1. rock salt calcium oxide (Fm-3m, #225), ε_biax = -1.2% in the (110) plane: GLLB-SC calculated minimum direct energy gap 7.531 eV; vs expt.: unstrained CaO (NaCl type, Fm-3m): smallest direct gap 6.88 eV (single crystal, 2 K, direct gap at X point)
2. Ag9Cu (C2/m, #12), +2% axial strain in the [001] direction: optB88-vdW density of states within about 0.2 eV of the Fermi energy 0.241 states/eV per atom
3. MoS4Ta (P-6m2, #187): DFT (LDA) (remark: doubtful: it includes the strain energy of another functional's geometry) ΔEf -1.14 eV atom⁻¹
4. NaAc2FeSe6 (Fm-3m): HSE12s calculated energy gap 0.00 eV
5. As2N2Nb3Ta (Cm, #8), pressurized to 1.5 GPa: HSEsol calculated energy gap 0.00 eV
6. Ag2CuS4Sb (I-42m, #121): rMS-RPBEl (remark: doubtful: it includes the strain energy of another functional's geometry) ΔEf -0.01 eV atom⁻¹
7. F4H2Hg (C2/m, #12): r2SCAN+D3(BJ) (remark: without LO-TO splitting) highest phonon wavenumber at q = 0 (without LO–TO splitting) 2332 cm-1
8. Ge6SnSSe6 (R3m): DFT (PBEsol) ΔEf -0.27 eV atom⁻¹